Simulation summary

Mo(110) with adsorbed MoO2(C2H4)I | RPBE//rev-vdW-DF2 (remark: the same calculation in rev-vdW-DF2 missed its lab check) | formation energy E_f with respect to solid molybdenum and gaseous CH4, HI, H2O and H2 -1.16 eV
CH2C(O)CO adsorbed on Cu(111) | RPBE//rev-vdW-DF2 (remark: the same calculation in rev-vdW-DF2 missed its lab check) | E_f [CH4(g)/H2O(g)/H2(g) reference] 6.71 eV
interstitial water molecule (undissociated or as an OH pair) in a-In2O3, at a site beside a void where it rests at charge 0 as two hydroxyls, with O bonded to In at 2.15 Å, In at 2.17 Å, In at 2.19 Å, and O bonded to In at 2.14 Å, In at 2.17 Å, Fermi level at the conduction band minimum, against water vapour | DD-PBE0 (remark: a learned potential made the glass; not checked against measurements, and a related check on crystals missed; without dispersion; one site in one model) | defect formation energy E^f[X^q] for q = 0 -0.88 eV
Co(CH2CHCH2)(CO) adsorbed on Co(0001) | r²SCAN+rVV10//rev-vdW-DF2 (remark: the same calculation in rev-vdW-DF2 missed its lab check) | E_f (vs. Co(s), CH4(g), H2O(g), H2(g)) 4.40 eV
SiBr3 adsorbed on Si-terminated ZrSi2(021) (axes c < a < b) | optB88-vdW//rev-vdW-DF2 (remark: the same calculation in rev-vdW-DF2 missed its lab check) | E_f [HBr(g)/SiH4(g)/H2(g) reference] -3.69 eV
Ru(10-11) with adsorbed CH3C(CH)C(CH2)CH3 | rev-vdW-DF2 (remark: this method missed its lab check) | E_f (vs. CH4(g), H2(g)) 3.29 eV
Ni(dmap) adsorbed on Ni(111), dmap: 1-dimethylamino-2-propoxide | optB88-vdW//rev-vdW-DF2 (remark: the same calculation in rev-vdW-DF2 missed its lab check) | formation energy E_f with respect to solid nickel and gaseous CH4, H2O, NH3 and H2 3.71 eV
N_O defect in a-In-Zn-O (In/Zn = 1/5), for E_F at the conduction band minimum and ½N2 and ½O2 reservoirs, at the oxygen site formerly bound to zinc at 2.00 and 2.11 Å and indium at 2.15 and 2.21 Å | HISS (remark: a learned potential made the glass; not checked against measurements, and a related check on crystals missed; a single hole may be bound too weakly; one site in one model) | defect formation energy E^f[X^q] for q = 0 4.77 eV
MoO(HCl)(NH2)/β-Mo2N(001) (mixed Mo/N termination) | RPBE//rev-vdW-DF2 (remark: the same calculation in rev-vdW-DF2 missed its lab check; some starts fell apart, so it may be short-lived) | formation energy E_f with respect to solid molybdenum and gaseous HCl, NH3, H2O and H2 -0.18 eV
CH2C(CH2)NH2 adsorbate on the aluminum-terminated (001) face of θ-CuAl2 | RPBE//rev-vdW-DF2 (remark: the same calculation in rev-vdW-DF2 missed its lab check) | E_f [CH4(g)/NH3(g)/H2(g) reference] 3.26 eV
O vacancy near the interface of amorphous Al2O3 on bixbyite In2O3(001), 0.0 Å into the bixbyite In2O3 from interface 1, at a site bonded to 1 Al + 2 In, Fermi level at the VBM of bixbyite In2O3, against O2 molecules | DFT-HSE06 (remark: one site in one model; not checked against measurements) | E^f (q = +1) 2.30 eV
defect of charge +2 consisting of holes self-trapped as a peroxide in an amorphous oxide of indium, gallium and zinc in the atomic ratio 3:1:1, on atoms within a few Å of an O site at the VBM, initially bonded to Zn (1.96 Å), In (1.99 Å) and In (2.23 Å), E_F at the CBM, relative to the pristine film | DFT-HSE06 (remark: a learned potential made the glass; not checked against measurements, and a related check on crystals missed; one site in one model) | defect formation energy E^f[X^q] for q = +2 2.63 eV
oxygen vacancy near the a-Al2O3/a-InGaZnO4 interface, at a depth of 5.1 Å in amorphous InGaZnO4 from interface 1, with 2 Ga and 2 Zn nearest neighbors, E_F = E_VBM of a-InGaZnO4, relative to molecular O2 | DFT-r2SCAN (remark: one site in one model; not checked against measurements) | E^f (q = 0) 4.20 eV
O_i in a-Ga-Zn-O (Ga:Zn = 5:1), at a site where it rests at charge 0 as a peroxide ion, with O bonded to Ga at 1.94 Å, Ga at 2.27 Å, and O bonded to Ga at 1.92 Å, Zn at 2.25 Å, Ga at 2.32 Å, Fermi level at the conduction band minimum, against ½O2 | HSE06 (relaxed in HSE06) (remark: a learned potential made the glass; not checked against measurements, and a related check on crystals missed; one site in one model) | defect formation energy E^f[X^q] for q = 0 1.39 eV | defect formation energy E^f[X^q] for q = -1 -0.50 eV | defect formation energy E^f[X^q] for q = -2 -2.36 eV
near-interface hydrogen interstitial in Al2O3/4H-SiC(0001), 2.5 Å into the 4H-SiC from interface 1, the Si face, (0001), of 4H-SiC against Al2O3, bonded to 1 C + 1 Si at charge +1, bonded to 3 Si at charge -1, Fermi level at the VBM of 4H-SiC, against H2 molecules | DFT-HSE06 (remark: one site in one model; not checked against measurements) | E^f (q = 0) 2.99 eV | E^f (q = -1) 4.28 eV
an N vacancy near the interface of Si3N4 on the polar faces of GaN, 6.0 Å into the GaN from interface 2, the N face, (000-1), of GaN against Si3N4, at a site bonded to 4 Ga, Fermi level at the VBM of GaN, against N2 molecules | HISS (remark: one site in one model; not checked against measurements) | E^f (q = +3) -0.34 eV | E^f (q = +2) 0.39 eV | E^f (q = +1) 1.09 eV | E^f (q = 0) 4.68 eV | E^f (q = -1) 8.37 eV